Computed values

PBE run on AlB3N4 [P3m1, No. 156], (11-20) surface plane, film thickness 6.8 Å finished: valence band maximum below the vacuum level = 5.4 eV
PBEsol run on InAlNSb [P3m1], (11-20) surface, 3.9 Å film finished: valence band maximum below the vacuum level = 5.1 eV
r2SCAN+D3(BJ)-ATM run on ordered Ge0.5Si0.5O2 [Cmmm, No. 65], (100) surface plane, film thickness 9.2 Å finished: valence band maximum below the vacuum level = 8.2 eV
LDA run on α-PtO2 [P6_3mc, No. 186], sheet, layer number N = 1 finished: valence band maximum below the vacuum level = 7.3 eV